compound & symmetry & case & functional & remark & change in defect formation energy at -2% biaxial strain in the (001) plane for charge state +1, with the Fermi level at the VBM [meV] & formation enthalpy change of the defect in charge state +1 with uniaxial loading along [100] to -1% strain, preferred orientation, Fermi energy at the valence-band edge [meV] \\
\hline
4H-SiC & P63mc & Sc on Si's site next to Si on C's site, in its lowest form at each charge & HSE & not checked against measurements & 803 & 79 \\